Computed values

Task: estimate the r2SCAN result for an O atom (bonded to 3 In and 1 Zn; 2.83 Å from the defect) at an O vacancy holding one H (charge +1; as H on metal; the missing O was bonded to 2 In and 2 Zn; nearest metals Zn at 2.0 Å, Zn at 2.0 Å, In at 2.1 Å, Zn at 3.2 Å and Ga at 3.3 Å) in amorphous InGaZnO4 quenched at 270 K/ps (remark: such values missed their lab check; a learned potential made the glass; includes a lasting rearrangement of the glass).
Answer: quadrupole coupling C_Q of ¹⁷O 2.49 MHz and field-gradient asymmetry η 0.85